First-principles data

## sillimanite (Al2SiO5) (space group Pnma), +1.5% biaxial strain in the (100) plane
DFT-PBEsol results
longest O bond length in the first coordination shell: 1.947 Å
strain perpendicular to the (100) plane: -1.537 %